BiSbSe2Te [R3m]; PBE+D3(BJ); hole effective mass (harmonic mean over directions) 0.127 m_0; shear modulus (VRH average) 24.61 GPa; VRH-averaged elastic modulus E 61.18 GPa; C11 83.57 GPa; C12 24.09 GPa